{"compound": "Br8 Ga2 K1 Na1", "space_group": "#148", "method": "r²SCAN+rVV10", "hole mass (in the ab plane) [m_e]": 7.9, "hole mass (along c) [m_e]": 8.6}
{"compound": "Ba2 Nd1 O6 Ru1", "space_group": "#12", "method": "DFT (r2SCAN)", "hole mass (normal to the bc plane) [m_e]": 2.3, "hole mass (along c) [m_e]": 4.6, "hole mass (along b) [m_e]": 4.6}
{"compound": "O12 Sm5 V2", "space_group": "#12", "method": "r²SCAN+U", "hole mass (along b) [m_e]": 3.8, "hole mass (at 2° from c) [m_e]": 50}
{"compound": "As3 Cl1 Hg2", "space_group": "#15", "method": "r²SCAN+rVV10", "hole mass (at 5° from the normal to the bc plane) [m_e]": 0.52, "hole mass (at 5° from c) [m_e]": 0.70, "hole mass (along b) [m_e]": 0.81}
{"compound": "K2PrBr5", "space_group": "Pnma", "method": "r²SCAN+rVV10", "hole mass (along a) [m_e]": 2.2, "hole mass (along c) [m_e]": 14, "hole mass (along b) [m_e]": 19}
{"compound": "C₇H₅Cl₃O", "space_group": "#14", "method": "r²SCAN+rVV10", "hole mass (along b) [m_e]": 6.9, "hole mass (at 5° from [101]) [m_e]": 42}
{"compound": "Cl3 Er5 O10 Se2", "space_group": "#12", "method": "DFT (r2SCAN)", "hole mass (along b) [m_e]": 0.68, "hole mass (along a) [m_e]": 18}
{"compound": "tetragonal double perovskite Sr₂CdWO₆", "space_group": "#87", "method": "DFT (r2SCAN)", "hole mass (in the ab plane) [m_e]": 2.6, "hole mass (along c) [m_e]": 45}
{"compound": "Al1 Be1 H5", "space_group": "#15", "method": "DFT (r2SCAN)", "hole mass (at 8° from the normal to the bc plane) [m_e]": 0.67, "hole mass (at 8° from c) [m_e]": 1.2, "hole mass (along b) [m_e]": 3.7}
{"compound": "In1 S6 Tm3", "space_group": "#58", "method": "DFT (r2SCAN)", "hole mass (along b) [m_e]": 1.1, "hole mass (along c) [m_e]": 1.1, "hole mass (along a) [m_e]": 1.2}
{"compound": "CaNbWO6", "space_group": "Pc", "method": "r²SCAN+U", "hole mass (along b) [m_e]": 1.2, "hole mass (along a) [m_e]": 1.6}
{"compound": "At2 Ti1", "space_group": "#164", "method": "r²SCAN+rVV10", "hole mass (in the ab plane) [m_e]": 2.9, "hole mass (along c) [m_e]": 8.2}